Computed values

rev-vdW-DF2 run on Sc(CH3C(CH2)CH3)Cp2 adsorbed on Al/Sc-terminated Al3Sc(111) (remark: some starts fell apart, so it may be short-lived) finished: minimum adsorbate–surface Sc–Al distance = 3.42 Å, minimum adsorbate–surface C–Sc distance = 2.80 Å, longest Sc-C bond length in the adsorbate = 2.59 Å, maximum C–C bond distance in the adsorbate = 1.49 Å